Calculated properties

[r²SCAN+rVV10] YSbS3 (P21/m), small hole polaron (remark: no self-trapped carrier was found): self-trapping energy EST = 0.00 eV